Computed values

Q: What does DFT-r2SCAN give for a trigonal Ti3Co2Cu(10-10) slab (No. 164) (3.6 Å thick) (remark: doubtful)?
A: The calculated energy gap is 0.00 eV.

Q: What does HSE03 give for a tetragonal IrRh4Al5(101) slab (No. 123) (11.7 Å thick)?
A: The calculated energy gap is 0.00 eV.

Q: What does DFT-PBEsol give for monoclinic La2PdRh (No. 6)?
A: The calculated energy gap is 0.00 eV.

Task: estimate the DFT-HSE06 result for a (110) film of InGaBi2 (about 13 Å thick (on the ordered crystal's own axes), with As for the outermost Bi).
Answer: calculated energy gap 0.00 eV